We ran DFT (LDA) on polar orthorhombic (Pca21) Hf0.5Zr0.5O2 with Lu on 6.25% of the cation sites and compensating vacancies on 1.56% of the O sites (clamped to the polar phase's (001) plane at -2% biaxial strain, in its own lowest orientation, one quasi-random Hf15Zr15Lu2O63 cell) (remark: not checked against measurements) and found that its energy above the polar Pca2_1 film is -25.4 meV per formula unit.
When P21/c Hf0.5Zr0.5O2 with 3.12% of the cations replaced by Sr, charge-balanced by O vacancies at 1.56% site concentration (epitaxial constraint: polar phase (111), biaxial strain 0%, orientation of lowest energy for this phase, 1 SQS, Zr16Hf15SrO63) is calculated with HSE06 on r²SCAN+rVV10 geometries (remark: not checked against measurements; the monoclinic phase is strongly distorted), the energy above the polar Pca2_1 film is 21.1 meV per formula unit.
We ran DFT-PBEsol on monoclinic (P21/c) HfO2 with La on 6.25% of the cation sites and compensating vacancies on 1.56% of the O sites (clamped to the polar phase's (001) plane at -1% biaxial strain, in its own lowest orientation, one quasi-random Hf30La2O63 cell) (remark: not checked against measurements) and found that its energy above the polar Pca2_1 film is -23.9 meV per formula unit.
When polar Pca2₁ Hf0.5Zr0.5O2 containing Ba on 3.12% of cation sites together with compensating O-site vacancies on 1.56% of O sites (epitaxial constraint: polar phase (001), biaxial strain +3%, orientation of lowest energy for this phase, 1 SQS, Zr16Hf15BaO63) is calculated with DFT-PBEsol (remark: not checked against measurements), the energy above the polar Pca2_1 film is -24.7 meV per formula unit.
When polar orthorhombic (Pca21) HfO2 with Sc on 6.25% of the cation sites and compensating vacancies on 1.56% of the O sites (clamped to the polar phase's (111) plane at +3% biaxial strain, in its own lowest orientation, one quasi-random Hf30Sc2O63 cell) is calculated with DFT (LDA) (remark: not checked against measurements), the energy above the polar Pca2_1 film is 0.0 meV per formula unit.
We ran DFT-r2SCAN on monoclinic P21/c HfO2 doped with 6.25% Sn on the cation sites (epitaxial constraint: polar phase (111), biaxial strain -2%, orientation of lowest energy for this phase, 1 SQS, Hf30Sn2O64) (remark: not checked against measurements; the monoclinic phase is strongly distorted) and found that its energy above the polar Pca2_1 film is -19.1 meV per formula unit.
We ran DFT-r2SCAN on antipolar Pbca-ZrO2 with 12.5% of the host cations replaced by gallium and 3.12% of the oxygen sites left vacant to compensate (epitaxial constraint: polar phase (111), biaxial strain 0%, orientation of lowest energy for this phase, 1 SQS, Zr28Ga4O62) (remark: not checked against measurements; the polar phase is strongly distorted) and found that its energy above the polar Pca2_1 film is 38.8 meV per formula unit.
We ran DFT-r2SCAN on tetragonal (P42/nmc) Hf0.5Zr0.5O2 (clamped to the polar phase's (101) plane at 0% biaxial strain, in its own lowest orientation, one quasi-random Hf16Zr16O64 cell) (remark: the same calculation in r2SCAN+rVV10 missed its lab check) and found that its energy above the polar Pca2_1 film is 57.6 meV per formula unit.
When polar orthorhombic (Pca21) ZrO2 with In on 6.25% of the cation sites and compensating vacancies on 1.56% of the O sites (clamped to the polar phase's (001) plane at 0% biaxial strain, in its own lowest orientation, one quasi-random Zr30In2O63 cell) is calculated with HSE06 on r²SCAN+rVV10 geometries (remark: not checked against measurements), the energy above the polar Pca2_1 film is 0.0 meV per formula unit.
We ran DFT-r2SCAN on P21/c HfO2 with 3.12% of the cations replaced by Be, charge-balanced by O vacancies at 1.56% site concentration (epitaxial constraint: polar phase (111), biaxial strain -2%, orientation of lowest energy for this phase, 1 SQS, Hf31BeO63) (remark: not checked against measurements; the monoclinic phase is strongly distorted) and found that its energy above the polar Pca2_1 film is -24.7 meV per formula unit.
We ran DFT (LDA) on P21/c ZrO2 with 6.25% of the cations replaced by La, charge-balanced by O vacancies at 1.56% site concentration (epitaxial constraint: polar phase (111), biaxial strain +1%, orientation of lowest energy for this phase, 1 SQS, Zr30La2O63) (remark: not checked against measurements) and found that its energy above the polar Pca2_1 film is 28.2 meV per formula unit.
When tetragonal (P42/nmc) Hf0.5Zr0.5O2 with Ba on 6.25% of the cation sites and compensating vacancies on 3.12% of the O sites (clamped to the polar phase's (001) plane at 0% biaxial strain, in its own lowest orientation, one quasi-random Hf15Zr15Ba2O62 cell) is calculated with r²SCAN+rVV10 (remark: this method missed its lab check; the tetragonal cell is distorted, and is tetragonal only on average), the energy above the polar Pca2_1 film is 15.8 meV per formula unit.
When t-HfO2:Gd (P42/nmc) with 6.25% Gd on the cation sublattice and 1.56% charge-compensating V_O on the O sublattice (epitaxial constraint: polar phase (001), biaxial strain -2%, orientation of lowest energy for this phase, 1 SQS, Hf30Gd2O63) is calculated with DFT (LDA) (remark: the same calculation in r2SCAN+rVV10 missed its lab check), the energy above the polar Pca2_1 film is 15.9 meV per formula unit.
When monoclinic (P21/c) ZrO2 with Er on 6.25% of the cation sites and compensating vacancies on 1.56% of the O sites (clamped to the polar phase's (111) plane at +2% biaxial strain, in its own lowest orientation, one quasi-random Zr30Er2O63 cell) is calculated with DFT (LDA) (remark: not checked against measurements), the energy above the polar Pca2_1 film is -2.1 meV per formula unit.
When antipolar orthorhombic (Pbca) HfO2 with N on 3.12% of the anion sites and compensating vacancies on 1.56% of the O sites (clamped to the polar phase's (001) plane at 0% biaxial strain, in its own lowest orientation, Hf32O61N2 cell) is calculated with DFT-r2SCAN (remark: not checked against measurements), the energy above the polar Pca2_1 film is -11.7 meV per formula unit.
When HfO2:(La,Nb) in the polar Pca2₁ phase, on 6.25% and 6.25% of cation sites respectively (epitaxial constraint: polar phase (001), biaxial strain 0%, orientation of lowest energy for this phase, 1 SQS, Hf28La2Nb2O64) is calculated with HSE06 on r²SCAN+rVV10 geometries (remark: not checked against measurements), the energy above the polar Pca2_1 film is 0.0 meV per formula unit.